Calculated properties

| crystal | space group | case | theory | remark | result |
|---|---|---|---|---|---|
| stannite-type ZnCu₂GeTe₄ | - | Mg_Cu center, 1 out of 8 | r²SCAN | - | substitutional energy -1.03 eV |
| GaCa₅(110) surface | P4/mmm | t_film = 7.9 Å | r²SCAN | - | average nearest-neighbor distance ⟨dNN⟩ 3.482 Å; distance between the top and bottom atomic planes of the slab 5.452 Å; shortest interatomic distance 3.142 Å |
| W2Mo2Co | Cm | (010) surface, 7.8 Å film | GGA-PBEsol | - | electronic DOS in a window of about ±0.2 eV centered on the Fermi energy 1.057 states/eV per atom; spin polarization near the Fermi level -6.77 %; highest spin moment of any atom 1.244 μ_B |
| RhSn2 | - | (101) film, about 11 Å thick | GGA-PBEsol | - | lattice parameter along the a axis 6.402 Å; lattice parameter b 8.554 Å; average nearest-neighbor distance ⟨dNN⟩ 2.702 Å; vertical height h between the lowest and highest atoms 9.139 Å |
| Rh5Ni4 | I4/mmm | (001) surface, 5.5 Å film | GGA-PBEsol | - | net magnetic moment μ 0.24 μB/atom |
| GaAlMg₂Ba₂ | Imma | - | DFT-LDA | doubtful: it includes the strain energy of another functional's geometry | enthalpy of formation -0.22 eV/atom |
| Y₄CaBaO₈ | F-43m | - | WC | - | Debye temperature (elastic) 384.9 K |
| Sr3MgY3S8 | R-3m | - | r²SCAN | - | lattice parameter along the a axis 7.958 Å; unit cell dimension c 20.43 Å |
| Pd₃PtAs | C2/m | - | GGA-PBEsol | - | enthalpy of formation -0.26 eV/atom |
| Cd₅Rb₂As₄ | Cmcm | neutral V_As center (site 2 of 2), 44 atoms per supercell | r²SCAN | - | calculated largest Eg near the Fermi energy 0.291 eV; calculated energy of the lowest unoccupied state relative to the highest occupied state 0.000 eV |
| TlHgCl | - | thin film exposing the (100) face, approximately 9 Å thick, indexed in the ordered unit cell, with I on the outermost Cl sites | r²SCAN | - | ionization potential 5.41 eV |
| MoTaHf₂Ge₂ | Pmc2₁ | - | DFT-LDA | - | calculated band-gap energy 0.00 eV |